Simulation summary

ScMgNiRh (F-43m) | r2SCAN | states at the Fermi level per eV per atom of its element (Sc 3d) 0.39 | states at the Fermi level per eV per atom of its element (Ni 3d) 0.31 | states at the Fermi level per eV per atom of its element (Rh 4d) 0.20